Relaxed structures from a DFT study of SiH2I2 adsorbed on Co/Si-terminated CoSi(100) precovered with 3.4 CO per nm²

They can include metastable forms and reference structures, such as a clean host or a free molecule. Learned potentials proposed many of the starting structures, and made any amorphous part.

A slab (C4Co48H2I2O4Si49), relaxed in rev-vdW-DF2 with the first 48 atoms held:
109
Lattice="12.4992 0 0 -3.1248 9.3744 0 0 0 25" pbc="T T F"
Co 0 2.219 6
Co 6.25 2.219 6
Co 3.125 5.344 6
Co 9.374 5.344 6
Co 0 8.469 6
Co 6.25 8.469 6
Si 0.983 0 6.055
Si 7.232 0 6.055
Si 4.107 3.125 6.055
Si 10.357 3.125 6.055
Si 0.983 6.25 6.055
Si 7.232 6.25 6.055
Si 4.687 0.58 6.874
Si 10.937 0.58 6.874
Co 2.468 1.562 6.929
Co 8.718 1.562 6.929
Si 1.562 3.704 6.874
Si 7.812 3.704 6.874
Co -0.657 4.687 6.929
Co 5.593 4.687 6.929
Si -1.562 6.829 6.874
Si 4.687 6.829 6.874
Co 2.468 7.812 6.929
Co 8.718 7.812 6.929
Co 4.687 2.468 8.21
Co 10.937 2.468 8.21
Co 1.562 5.593 8.21
Co 7.812 5.593 8.21
Co -1.562 8.718 8.21
Co 4.687 8.718 8.21
Si 0.58 1.562 8.264
Si 6.829 1.562 8.264
Si 3.704 4.687 8.264
Si 9.954 4.687 8.264
Si 0.58 7.812 8.264
Si 6.829 7.812 8.264
Co 5.344 0 9.139
Co 11.594 0 9.139
Si 3.125 0.983 9.084
Si 9.374 0.983 9.084
Co 2.219 3.125 9.139
Co 8.469 3.125 9.139
Si 0 4.107 9.084
Si 6.25 4.107 9.084
Co -0.906 6.25 9.139
Co 5.344 6.25 9.139
Si 3.125 7.232 9.084
Si 9.374 7.232 9.084
Co 0.01 2.214 10.422
Co 6.259 2.22 10.416
Co 3.142 5.348 10.421
Co 9.396 5.346 10.416
Co 0.012 8.468 10.42
Co 6.262 8.469 10.421
Si 0.988 -0.001 10.498
Si 7.233 0.011 10.484
Si 4.111 3.131 10.495
Si 10.361 3.129 10.491
Si 0.99 6.255 10.492
Si 7.243 6.25 10.481
Si 4.699 0.568 11.294
Si 10.947 0.563 11.299
Co 2.458 1.562 11.35
Co 8.706 1.58 11.336
Si 1.582 3.688 11.287
Si 7.821 3.698 11.292
Co -0.661 4.685 11.338
Co 5.596 4.686 11.334
Si -1.543 6.812 11.299
Si 4.697 6.809 11.31
Co 2.461 7.816 11.353
Co 8.722 7.815 11.354
Co 4.723 2.44 12.604
Co 10.967 2.426 12.603
Co 1.612 5.552 12.59
Co 7.87 5.57 12.588
Co -1.523 8.675 12.618
Co 4.718 8.718 12.583
Si 6.833 7.745 12.78
Si 0.584 1.465 12.88
Si 6.836 1.509 12.872
Si 3.734 4.628 12.899
Si 9.976 4.619 12.879
Si 0.602 7.736 12.871
Si 3.196 0.873 13.434
Si 9.409 0.894 13.428
Si 0.077 3.981 13.407
Si 6.313 4.038 13.437
Si 3.219 7.132 13.447
Co 5.359 6.157 13.524
Si 9.465 7.115 13.462
Co 2.227 2.982 13.567
Co 8.474 3.011 13.567
Co -0.856 6.095 13.562
Co 2.237 9.24 13.568
Co 8.443 9.227 13.615
H 12.096 0.539 14.872
C 5.491 0.016 15.312
C 2.358 3.145 15.31
C 8.594 3.179 15.311
C -0.528 6.139 15.288
Si 7.77 8.744 15.671
I 5.953 6.752 15.951
H 10.064 0.381 16.4
O -0.219 6.148 16.4
O 5.585 0.138 16.456
O 2.45 3.267 16.454
O 8.683 3.309 16.455
I 9.421 8.012 17.374

A slab (C4Co48H2I2O4Si49), relaxed in rev-vdW-DF2 with the first 48 atoms held:
109
Lattice="12.4992 0 0 -3.1248 9.3744 0 0 0 25" pbc="T T F"
Co 0 2.219 6
Co 6.25 2.219 6
Co 3.125 5.344 6
Co 9.374 5.344 6
Co 0 8.469 6
Co 6.25 8.469 6
Si 0.983 0 6.055
Si 7.232 0 6.055
Si 4.107 3.125 6.055
Si 10.357 3.125 6.055
Si 0.983 6.25 6.055
Si 7.232 6.25 6.055
Si 4.687 0.58 6.874
Si 10.937 0.58 6.874
Co 2.468 1.562 6.929
Co 8.718 1.562 6.929
Si 1.562 3.704 6.874
Si 7.812 3.704 6.874
Co -0.657 4.687 6.929
Co 5.593 4.687 6.929
Si -1.562 6.829 6.874
Si 4.687 6.829 6.874
Co 2.468 7.812 6.929
Co 8.718 7.812 6.929
Co 4.687 2.468 8.21
Co 10.937 2.468 8.21
Co 1.562 5.593 8.21
Co 7.812 5.593 8.21
Co -1.562 8.718 8.21
Co 4.687 8.718 8.21
Si 0.58 1.562 8.264
Si 6.829 1.562 8.264
Si 3.704 4.687 8.264
Si 9.954 4.687 8.264
Si 0.58 7.812 8.264
Si 6.829 7.812 8.264
Co 5.344 0 9.139
Co 11.594 0 9.139
Si 3.125 0.983 9.084
Si 9.374 0.983 9.084
Co 2.219 3.125 9.139
Co 8.469 3.125 9.139
Si 0 4.107 9.084
Si 6.25 4.107 9.084
Co -0.906 6.25 9.139
Co 5.344 6.25 9.139
Si 3.125 7.232 9.084
Si 9.374 7.232 9.084
Co 0.024 2.218 10.414
Co 6.265 2.224 10.423
Co 3.14 5.344 10.419
Co 9.384 5.347 10.42
Co 0.009 8.465 10.423
Co 6.26 8.467 10.417
Si 0.987 0 10.495
Si 7.234 0.005 10.494
Si 4.116 3.13 10.494
Si 10.366 3.127 10.474
Si 0.988 6.253 10.495
Si 7.234 6.261 10.49
Si 4.704 0.564 11.292
Si 10.945 0.57 11.286
Co 2.465 1.56 11.343
Co 8.717 1.562 11.327
Si 1.588 3.69 11.288
Si 7.822 3.688 11.312
Co -0.655 4.693 11.338
Si -1.557 6.813 11.307
Si 4.701 6.816 11.295
Co 2.456 7.813 11.35
Co 5.588 4.691 11.357
Co 8.71 7.827 11.351
Co 4.731 2.428 12.599
Co 10.988 2.445 12.571
Co 1.606 5.55 12.609
Co 7.85 5.596 12.593
Co -1.532 8.67 12.616
Co 4.724 8.689 12.601
Si 9.956 4.632 12.781
Si 0.601 1.488 12.856
Si 6.857 1.504 12.897
Si 3.729 4.606 12.883
Si 0.581 7.718 12.883
Si 6.842 7.757 12.881
Si 3.198 0.864 13.426
Si 9.43 0.91 13.423
Si 0.081 3.975 13.413
Si 3.198 7.123 13.431
Co 8.489 3.029 13.52
Si 6.347 4.008 13.45
Si 9.418 7.155 13.476
Co 2.245 2.976 13.565
Co -0.904 6.077 13.62
Co 5.363 6.117 13.57
Co 2.23 9.23 13.568
Co 8.468 9.281 13.561
H -0.273 6.664 14.879
C 5.487 0.024 15.309
C 11.647 0.271 15.277
C 2.364 3.114 15.311
C 5.501 6.276 15.313
Si -1.372 5.381 15.672
I 9.119 3.587 15.945
O 11.666 0.597 16.385
O 5.581 0.152 16.453
O 2.456 3.223 16.457
H -0.375 4.6 16.469
O 5.602 6.404 16.456
I -2.19 7.065 17.312

A slab (C4Co48H2I2O4Si49), relaxed in rev-vdW-DF2 with the first 48 atoms held:
109
Lattice="12.4992 0 0 -3.1248 9.3744 0 0 0 25" pbc="T T F"
Co 0 2.219 6
Co 6.25 2.219 6
Co 3.125 5.344 6
Co 9.374 5.344 6
Co 0 8.469 6
Co 6.25 8.469 6
Si 0.983 0 6.055
Si 7.232 0 6.055
Si 4.107 3.125 6.055
Si 10.357 3.125 6.055
Si 0.983 6.25 6.055
Si 7.232 6.25 6.055
Si 4.687 0.58 6.874
Si 10.937 0.58 6.874
Co 2.468 1.562 6.929
Co 8.718 1.562 6.929
Si 1.562 3.704 6.874
Si 7.812 3.704 6.874
Co -0.657 4.687 6.929
Co 5.593 4.687 6.929
Si -1.562 6.829 6.874
Si 4.687 6.829 6.874
Co 2.468 7.812 6.929
Co 8.718 7.812 6.929
Co 4.687 2.468 8.21
Co 10.937 2.468 8.21
Co 1.562 5.593 8.21
Co 7.812 5.593 8.21
Co -1.562 8.718 8.21
Co 4.687 8.718 8.21
Si 0.58 1.562 8.264
Si 6.829 1.562 8.264
Si 3.704 4.687 8.264
Si 9.954 4.687 8.264
Si 0.58 7.812 8.264
Si 6.829 7.812 8.264
Co 5.344 0 9.139
Co 11.594 0 9.139
Si 3.125 0.983 9.084
Si 9.374 0.983 9.084
Co 2.219 3.125 9.139
Co 8.469 3.125 9.139
Si 0 4.107 9.084
Si 6.25 4.107 9.084
Co -0.906 6.25 9.139
Co 5.344 6.25 9.139
Si 3.125 7.232 9.084
Si 9.374 7.232 9.084
Co 0.017 2.217 10.429
Co 6.263 2.222 10.423
Co 3.137 5.343 10.421
Co 9.385 5.346 10.424
Co 0.011 8.468 10.422
Co 6.264 8.467 10.423
Si 0.989 0.003 10.491
Si 7.237 0.005 10.489
Si 4.114 3.128 10.487
Si 10.361 3.132 10.491
Si 0.988 6.257 10.484
Si 7.237 6.253 10.495
Si 4.696 0.572 11.298
Si 10.954 0.562 11.292
Co 2.475 1.56 11.339
Co 8.714 1.564 11.343
Si 1.581 3.691 11.298
Si 7.83 3.689 11.296
Co -0.676 4.703 11.344
Co 5.588 4.692 11.345
Si -1.55 6.818 11.29
Si 4.7 6.815 11.293
Co 2.464 7.823 11.339
Co 8.716 7.813 11.353
Co 4.723 2.446 12.608
Co 10.964 2.431 12.603
Co 1.595 5.584 12.59
Co 7.851 5.552 12.611
Co -1.522 8.676 12.605
Co 4.728 8.684 12.601
Si 0.595 1.477 12.849
Si 6.841 1.486 12.851
Si 3.708 4.613 12.852
Si 9.968 4.612 12.907
Si 6.841 7.731 12.873
Si 0.602 7.765 12.851
Si 9.448 0.863 13.426
Si 0.051 3.978 13.383
Si 6.31 4.001 13.43
Si 3.192 7.13 13.431
Si 9.442 7.108 13.439
Si 3.184 0.915 13.457
Co 2.175 3.021 13.514
Co 8.467 2.968 13.577
Co -0.854 6.129 13.602
Co 5.35 6.112 13.57
Co 2.239 9.247 13.568
Co 8.492 9.224 13.574
H -1.2 6.858 14.883
C 11.754 0.042 15.315
C 5.512 0.076 15.305
C 8.436 2.984 15.332
C 5.453 6.256 15.317
Si 0.091 5.741 15.588
I 1.863 3.659 15.981
H 1.084 6.751 16.064
O 5.624 0.244 16.442
O 11.857 0.182 16.457
O 8.368 2.969 16.485
O 5.528 6.374 16.463
I -1.409 5.29 17.509

A slab (C4Co48H2I2O4Si49), relaxed in rev-vdW-DF2 with the first 48 atoms held:
109
Lattice="12.4992 0 0 -3.1248 9.3744 0 0 0 25" pbc="T T F"
Co 0 2.219 6
Co 6.25 2.219 6
Co 3.125 5.344 6
Co 9.374 5.344 6
Co 0 8.469 6
Co 6.25 8.469 6
Si 0.983 0 6.055
Si 7.232 0 6.055
Si 4.107 3.125 6.055
Si 10.357 3.125 6.055
Si 0.983 6.25 6.055
Si 7.232 6.25 6.055
Si 4.687 0.58 6.874
Si 10.937 0.58 6.874
Co 2.468 1.562 6.929
Co 8.718 1.562 6.929
Si 1.562 3.704 6.874
Si 7.812 3.704 6.874
Co -0.657 4.687 6.929
Co 5.593 4.687 6.929
Si -1.562 6.829 6.874
Si 4.687 6.829 6.874
Co 2.468 7.812 6.929
Co 8.718 7.812 6.929
Co 4.687 2.468 8.21
Co 10.937 2.468 8.21
Co 1.562 5.593 8.21
Co 7.812 5.593 8.21
Co -1.562 8.718 8.21
Co 4.687 8.718 8.21
Si 0.58 1.562 8.264
Si 6.829 1.562 8.264
Si 3.704 4.687 8.264
Si 9.954 4.687 8.264
Si 0.58 7.812 8.264
Si 6.829 7.812 8.264
Co 5.344 0 9.139
Co 11.594 0 9.139
Si 3.125 0.983 9.084
Si 9.374 0.983 9.084
Co 2.219 3.125 9.139
Co 8.469 3.125 9.139
Si 0 4.107 9.084
Si 6.25 4.107 9.084
Co -0.906 6.25 9.139
Co 5.344 6.25 9.139
Si 3.125 7.232 9.084
Si 9.374 7.232 9.084
Co 0.011 2.223 10.421
Co 6.263 2.22 10.42
Co 3.139 5.336 10.417
Co 9.388 5.346 10.421
Co 0.012 8.465 10.424
Co 6.261 8.476 10.424
Si 0.985 0.01 10.488
Si 7.237 0.008 10.494
Si 4.115 3.126 10.495
Si 10.361 3.133 10.493
Si 0.989 6.241 10.484
Si 7.238 6.257 10.492
Si 4.717 0.557 11.306
Si 10.947 0.577 11.295
Co 2.464 1.568 11.334
Si 1.578 3.689 11.296
Si 7.824 3.689 11.296
Co 5.594 4.691 11.349
Si -1.556 6.815 11.299
Si 4.707 6.814 11.289
Co 2.481 7.789 11.314
Co 8.704 7.827 11.345
Co 8.705 1.57 11.355
Co -0.661 4.696 11.354
Co 4.738 2.446 12.608
Co 10.98 2.452 12.606
Co 1.603 5.555 12.606
Co 7.864 5.568 12.605
Co -1.54 8.69 12.598
Co 4.726 8.687 12.609
Si 0.575 7.732 12.793
Si 0.596 1.5 12.875
Si 6.837 1.465 12.939
Si 3.722 4.612 12.881
Si 9.981 4.626 12.856
Si 6.844 7.742 12.881
Si 3.2 0.873 13.401
Si 9.442 0.885 13.43
Si 0.092 4.003 13.45
Si 6.332 4 13.431
Si 3.205 7.117 13.408
Si 9.423 7.154 13.434
Co 2.179 9.202 13.489
Co 2.246 2.981 13.563
Co 8.494 2.998 13.572
Co -0.895 6.136 13.617
Co 5.365 6.106 13.57
Co 8.473 9.262 13.571
H -1.506 5.553 14.874
C 11.719 0.081 15.312
C 2.511 2.974 15.3
C 8.611 3.147 15.315
C 5.465 6.257 15.316
Si -0.364 6.899 15.642
I 1.779 8.584 15.975
H -1.328 7.831 16.306
O 2.757 2.942 16.428
O 11.806 0.245 16.452
O 8.703 3.276 16.459
O 5.542 6.381 16.461
I 0.195 5.263 17.428
